First-principles data

ordered Zr$_{0.5}$Ti$_{0.5}$S$_{0.5}$Se$_{1.5}$ in #156, at 3 GPa | DFT (LDA) | density of states within about 0.2 eV of the Fermi level: 0.245 states/eV per atom
NbZrN$_2$ in #123 | DFT-PBEsol | density of states within about 0.2 eV of the Fermi level: 0.423 states/eV per atom | mean Fermi velocity: 8.824 10⁵ m/s
δ-TiH2 in Fm-3m, -1.2% uniaxial strain along [111] | DFT (LDA) | density of states within about 0.2 eV of the Fermi level: 0.562 states/eV per atom | mean Fermi velocity: 1.947 10⁵ m/s | energy relative to the unstrained cell: -0.325 meV/atom | uniaxial stress, positive in tension: 0.671 GPa
WNbSi in #189, using the NbMnSi cell parameters | DFT-PBEsol | density of states within about 0.2 eV of the Fermi level: 0.368 states/eV per atom
Ga$_3$N$_2$As in #44 | DFT (LDA) | density of states within about 0.2 eV of the Fermi level: 0.046 states/eV per atom
TiCoSi in P-62m, -1.5% uniaxial strain along [0001] | DFT-PBEsol | density of states within about 0.2 eV of the Fermi level: 0.787 states/eV per atom | energy relative to the unstrained cell: 2.293 meV/atom | uniaxial stress, positive in tension: -3.171 GPa
Sn$_2$AuNi$_5$ in #38 | DFT-PBEsol | density of states within about 0.2 eV of the Fermi level: 0.592 states/eV per atom
Pt$_3$Fe$_2$ in #139 | WC | density of states within about 0.2 eV of the Fermi level: 0.691 states/eV per atom | largest spin moment on one atom: 2.968 μB
Ga$_2$Cd$_4$AgIr in #160 | WC | density of states within about 0.2 eV of the Fermi level: 0.400 states/eV per atom
GeSi$_2$C$_3$ in #156 | rev-vdW-DF2 | density of states within about 0.2 eV of the Fermi level: 0.215 states/eV per atom
Mo$_3$Sb$_2$ in #166 | DFT-PBE | density of states within about 0.2 eV of the Fermi level: 0.766 states/eV per atom
Al$_2$NiTa in #119, +3% [110] uniaxial strain | DFT-PBE | density of states within about 0.2 eV of the Fermi level: 0.787 states/eV per atom | mean Fermi velocity: 3.087 10⁵ m/s | energy relative to the unstrained cell: 9.070 meV/atom | uniaxial stress, positive in tension: 6.233 GPa
WGeSi in Cmcm, +0.8% uniaxial strain along [100] | WC (remark: doubtful) | density of states within about 0.2 eV of the Fermi level: 0.150 states/eV per atom
ordered Hf$_{0.4}$Ti$_{0.6}$N in #12, +2% biaxial (001) strain at constant perpendicular cell length | DFT-PBEsol | density of states within about 0.2 eV of the Fermi level: 0.415 states/eV per atom | energy relative to the unstrained cell: 16.42 meV/atom | mean in-plane stress, positive in tension: 12.51 GPa
NbWCN in Pmm2, +6.75% shear strain between [010] and [001] | DFT-PBEsol | density of states within about 0.2 eV of the Fermi level: 0.111 states/eV per atom
ordered In$_{0.8}$Ga$_{0.2}$Bi in #119, using the In$_4$GaSb$_5$ cell parameters | r2SCAN+rVV10 (remark: doubtful) | density of states within about 0.2 eV of the Fermi level: 0.056 states/eV per atom